compound	case	functional	remark	F 1s core-level binding energy (CLBE, from the surface's pre-adsorption vacuum level, aligned to one measured peak) [eV]
OH-terminated m-HfO₂(001) (7.6 bridging OH nm⁻²)	F atom (in F5Mo; bonded to Mo, and to Hf of the surface) of reacted MoF6 (split into F5MoO (with O from the slab, on Hf) and F (on Hf)), coverage 0.95 × 10¹⁴ cm⁻²	HSE06 ΔSCF on r²SCAN+rVV10 geometries	its lab check passed, but had no case like this; other products may be lower	689.91